Simulation summary

* RhSBr (space group P3m1): r²SCAN+rVV10 density ρ 5.782 g/cc, average nearest-neighbor distance 2.414 Å, cell parameter a 3.456 Å, c-axis lattice parameter 5.965 Å, average S-site bond length (3 nearest neighbors) 2.314 Å
* NaZnP (space group P-6m2): DFT-HSE06 density ρ 3.135 g/cc, average nearest-neighbor distance 2.626 Å, cell parameter a 4.016 Å, c-axis lattice parameter 4.525 Å, average Na-site bond length (12 nearest neighbors) 3.240 Å
* Cs2NaVClF5 (space group I4mm): DFT-HSE06 density ρ 3.977 g/cc, average nearest-neighbor distance 2.279 Å, cell parameter a 6.485 Å, c-axis lattice parameter 9.336 Å, average V-site bond length (5 nearest neighbors) 1.952 Å
* BiSbSe4 (space group C2/m): rev-vdW-DF2 density ρ 6.657 g/cc, average nearest-neighbor distance 2.814 Å, cell parameter a 12.43 Å, b 4.079 Å, c-axis lattice parameter 7.131 Å, β (conventional cell) 116.8 degrees
* Rb2AgAsF6 (space group Fm-3m): DFT-r2SCAN density ρ 4.473 g/cc, average nearest-neighbor distance 2.297 Å, cell parameter a 8.856 Å, average As-site bond length (6 nearest neighbors) 2.045 Å
* TiPtS4 (space group P-3m1): HSE06+D3 density ρ 5.302 g/cc, average nearest-neighbor distance 2.391 Å, cell parameter a 3.466 Å, c-axis lattice parameter 22.35 Å, average Ti-site bond length (6 nearest neighbors) 2.425 Å
* Ca2CuRh3 (space group R-3m): DFT-PBEsol density ρ 7.345 g/cc, average nearest-neighbor distance 2.746 Å, cell parameter a 5.306 Å, c-axis lattice parameter 12.59 Å, average Cu-site bond length (6 nearest neighbors) 2.597 Å
* CoCu2Al4 (space group Cmmm): DFT-r2SCAN density ρ 5.162 g/cc, average nearest-neighbor distance 2.469 Å, cell parameter a 5.982 Å, b 7.923 Å, c-axis lattice parameter 3.990 Å, average Co-site bond length (12 nearest neighbors) 2.591 Å